crystal	symmetry	system	theory	remark	result
Co₂Ge	Pnma	-	r²SCAN	-	bulk modulus 201 GPa
Sr₃Ge₂(100)	P4/mbm	-	r²SCAN	-	surface energy 0.63 J/m²
RbGa₄O(OH)₃F₈	P1	-	r²SCAN	-	density 3.69 g/cm³; energy above competing phases 50 meV/atom; cohesive energy 4.20 eV/atom
Rb3VOSe3	Pnma	-	G0W0@r2SCAN (with r2SCAN's spin-orbit coupling added)	-	calculated least direct gap by G0W0 with spin-orbit coupling 3.36 eV; calculated excess of the least direct gap over the band gap by G0W0 with spin-orbit coupling 0.06 eV
Ca₄Cd₃ZnHf₈O₂₄	Pmc2₁	-	r²SCAN	-	energy of formation -3.22 eV per atom
α-AgGaO2	R-3m	Zn on Ga's site	the study of a defect (r2SCAN, against HSE06's band edges)	-	defect's formation energy in mid-gap, under the growth that favours it 1.15 eV
RbLi3(O2)2	C2/m	-	r²SCAN	-	net moment 0.00 μB per atom
BiAl5Si2Te4	C2/m	-	r2SCAN+D4	-	net moment 0.00 μB per atom
Co₅Ni₃	Cmmm	-	r²SCAN	-	energy of formation 0.00 eV per atom
LaNiAl	Pnma	-	r²SCAN	-	energy of formation -0.50 eV per atom
Sc₂In(AsO₄)₃	Imma	-	r²SCAN	-	energy of formation -2.17 eV per atom
CdIn₃₂Sn₈S₃₁	P1	-	HSEsol	-	calculated band gap 1.20 eV
Lu₃Cu₃AlSi₂(201)	Cmc2₁	-	r²SCAN	-	surface energy 1.58 J/m²
Sc4Bi2O	I4/mmm	(001) surface	r²SCAN	-	adsorption energy of whole H2 in r2SCAN -0.24 eV
Pb₂Te₃(111̄)	C2/c	-	r2SCAN+rVV10	-	ionization potential 4.47 eV
Cd₂TiTe₄	I4̄	-	r2SCAN+rVV10	-	bulk modulus 27 GPa
B₁₄As₃P₁₁	P3m1	-	r2SCAN+rVV10	-	energy of formation -0.38 eV per atom
Cs₂LiAlAs₂(121)	Pmmn	-	r2SCAN+rVV10	perhaps lowered by a distortion	surface energy 0.33 J/m²
Er₄Mg₃Si₂(012)	P2/m	-	r²SCAN	-	work function 3.54 eV
MgBeC	P6₃/mmc	-	HSE	-	calculated band gap 1.21 eV
W31N48	Amm2	-	r²SCAN	-	calculated band gap 0.00 eV
GaTaTe₂	P6̄m2	-	r²SCAN	-	bulk modulus 45 GPa
Bi₆Mo₂O₁₅	P1	-	r2SCAN+rVV10	-	net moment 0.00 μB per atom
Nb₄MoC₅(310)	I4/m	-	r²SCAN	-	adsorption energy of whole H2O in r2SCAN -0.58 eV
AgCu4I5	I-4	interstitial H	the study of a defect (r2SCAN, against HSE06's band edges)	-	defect's formation energy in mid-gap, under the growth that favours it 1.32 eV
RbW₂O₆	Pmma	-	r²SCAN	-	shear modulus 70 GPa; Young's modulus 182 GPa
SrV2O5	Pmmn	-	HSE	-	calculated band gap 3.34 eV
LiGeO2F	Pm	-	r²SCAN	-	shear modulus 95 GPa; Young's modulus 237 GPa
ZnBeTe₂	P4̄m2	-	r²SCAN	-	volume 25.5 Å³ per atom
Sc₃BO₂(112̄1)	P6₃/mmc	-	r²SCAN	perhaps lowered by a distortion	surface energy 0.53 J/m²
NiCrO₃(SeO₄)	P2₁	-	r2SCAN+U	-	largest atomic moment 1.70 μB; magnetisation 0.00 T; lead of parallel spins over the best other order -5 meV per magnetic atom
Pb₃P₄O₁₃	P1	-	G0W0 with spin-orbit coupling	-	calculated band gap 6.09 eV